Computed values

Crystal	Space group	Functional	Result
cubic dititanium carbide	-	r²SCAN	density 4.47 g/cm³; cohesive energy 6.41 eV/atom; states at Fermi level 0.38 per eV per atom
Cr2 Mg3 Mn2 Se7	C2/m	r2SCAN+rVV10	density 5.06 g/cm³; energy above competing phases 59 meV/atom; cohesive energy 3.82 eV/atom; states at Fermi level 0.32 per eV per atom
CsCl-type LiTl	-	r²SCAN	density 8.57 g/cm³; energy above competing phases -26 meV/atom; cohesive energy 2.08 eV/atom; states at Fermi level 0.33 per eV per atom
Au1 K1 Se2	P4/mbm	PBE	density 5.59 g/cm³; energy above competing phases -28 meV/atom; cohesive energy 2.89 eV/atom
Co2 Cs3 O8 Ta1	P-3m1	r2SCAN+U	density 5.51 g/cm³; energy above competing phases 102 meV/atom
Mn5PdGa3	P-1	r²SCAN	density 7.53 g/cm³; energy above competing phases 36 meV/atom; cohesive energy 3.46 eV/atom; states at Fermi level 0.44 per eV per atom
Hg2 Ho1	P-62m	PBEsol	density 13.81 g/cm³; states at Fermi level 0.30 per eV per atom
La1 O4 Sc1 Sr1	Cmc2_1	PBE	density 5.29 g/cm³; energy above competing phases 29 meV/atom; cohesive energy 6.47 eV/atom